Crystal	Space group	Theory	Remark	Calculated bandgap energy [eV]
tetragonal Cl4Na2O2Ru	I4/mmm	GW (G0W0@r2SCAN)	-	3.90
rhombohedral ordered MnGeS0.5Te1.5	R3m	HSE06	not the ground state	0.44
Pb3TeO4I2	Amm2	CAM-B3LYP	-	5.15
Zn5STe4	R3m	r2SCAN+SOC	-	0.69